Calculated properties

r²SCAN shifted to the HSE06 gap gives Bi$_{3}$RuO$_{7}$ (space group No. 20) a refractive index n (λ → ∞) of 3.24, a high-frequency relative permittivity of 10.5, a 589 nm refractive index of 2.05, a long-wavelength Δn of 0.243, a birefringence (λ = 589 nm) of 0.602 and a photon energy hν at the 1 per micron onset of direct absorption of 1.24 eV.